First-principles data

* TiCsTe2 (space group C2/c, no. 15): DFT (LDA) magnetic moment 0.2 μB per atom
* PdEuKO3 (100) surface (space group C2/m, no. 12), 6.3 Å slab: hybrid DFT (HSE06) electron affinity 2.3 eV
* ordered Ga0.875Al0.125As (space group Fmm2, no. 42), In-for-Ga substitution (In_{Ga}) (site 2 of 3), 1-in-14 replacement: hybrid DFT (HSE06) (remark: doubtful: it includes the strain energy of another functional's geometry) substitution energy 0.3 eV
* Sn6Co4Y (001) surface (space group I-42m, no. 121), 9.3 Å slab: hybrid DFT (HSE06) density of states within about 0.2 eV of the Fermi level 0.516 states/eV per atom
* CoVGe (100) surface (space group Pnma, no. 62), 11.9 Å slab: r²SCAN+rVV10 surface energy 2.5 J/m²
* Cu5Ge (100) surface (space group Cmmm, no. 65), 7.3 Å slab: DFT (PBEsol) density of states within about 0.2 eV of the Fermi level 0.325 states/eV per atom
* Zn2CdS2Te (space group Imm2, no. 44): optPBE-vdW theoretical widest gap near the Fermi level 0.578 eV, theoretical gap between filled and empty levels 0.578 eV
* GaIn5Sb6 (100) surface (space group C2, no. 5), 6.8 Å slab: HISS+SOC (remark: doubtful: it includes the strain energy of another functional's geometry) surface energy 0.5 J/m²